r2SCAN with a full core hole run on a-InGaZnO4, O atom (neighbours Ga at 1.87 Å (which has 4 O), Ga at 1.93 Å (4 O), Ga at 1.93 Å (4 O)), quenched structure 3, no defects, broadening of 1 eV, energy axis shifted so the ZnO peak matches experiment (remark: not checked against measurements; a learned potential made the glass) finished: O K-edge XANES peak height (absolute cross section, peak 1 of 3) = 1.38 Mb, X-ray absorption cross-section σ at the 2nd of 3 O K-edge peaks = 0.56 Mb, oxygen K-edge X-ray absorption cross section at peak 3 of 3 = 0.41 Mb
LAK with a full core hole on r2SCAN geometries run on amorphous InGaZnO_x (In/Ga/Zn molar ratio 1/1/4), O atom (neighbours Ga at 1.83 Å (which has 5 O), Zn at 1.95 Å (4 O), In at 2.06 Å (6 O)), quenched structure 3, no defects, broadening of 1 eV, energy axis shifted so the ZnO peak matches experiment (remark: not checked against measurements; a learned potential made the glass) finished: O K-edge XANES peak height (absolute cross section, peak 1 of 3) = 1.14 Mb, X-ray absorption cross-section σ at the 2nd of 3 O K-edge peaks = 0.73 Mb, oxygen K-edge X-ray absorption cross section at peak 3 of 3 = 0.45 Mb